Calculated properties

1. Hf2Ti2BiSb (I4mm, no. 107): HSE enthalpy of formation -0.43 eV/atom
2. Pt3Ni2 (P-1, no. 2), nonmagnetic calculation: r²SCAN cell volume per atom 13.5 Å³ per atom
3. LaHgGa (P63/mmc, no. 194): r²SCAN cell volume per atom 25.5 Å³ per atom
4. SnSc2Te4 (R-3m): r2SCAN+rVV10 average DOS within approximately ±0.2 eV of the Fermi level 0.778 states/eV per atom